{"formula": "AgRhS2", "sg": "P21/m", "xc": "r²SCANh", "volume per atom [Å³ per atom]": 19}
{"formula": "orthorhombic YAlO₃", "xc": "HSE06 with spin-orbit coupling where it matters, over all directions", "conduction-band effective mass [m₀]": 1.92}